crystal & space group & system & functional & result \\
\hline
Co$_{3}$Pd & P6$_{3}$/mmc, No. 194 & - & GGA-PBEsol & electrical resistivity at 300 K 2.8 μΩ·cm \\
AgCr(PO4)2 & P-1 & - & r2SCAN+U & vibrational contribution to the free energy at 50 K 88 meV per atom; vibrational contribution to the free energy at 100 K 87 meV per atom; vibrational contribution to the free energy at 200 K 79 meV per atom; vibrational contribution to the free energy at 298 K 65 meV per atom; vibrational contribution to the free energy at 600 K -9 meV per atom; vibrational contribution to the free energy at 1000 K -160 meV per atom \\
In$_{2}$SeS$_{2}$ & P$\bar{3}$m1, No. 164 & holes & HSE06 + SOC & Seebeck coefficient S at T = 600 K and doping concentration 1e+18 cm⁻³ 779 μV/K; Seebeck coefficient S at T = 600 K and doping concentration 1e+19 cm⁻³ 582 μV/K; Seebeck coefficient S at T = 600 K and doping concentration 1e+20 cm⁻³ 384 μV/K; Seebeck coefficient S at T = 600 K and doping concentration 1e+21 cm⁻³ 195 μV/K \\
InTaO$_{4}$ & C2/m, No. 12 & - & HSE06 & high-frequency relative permittivity 3.71; refractive index n 1.93; optical birefringence 0.076; reflectance in the transparent region below the gap 0.100; clamped-ion polarisability 9.68 Å³ per formula unit \\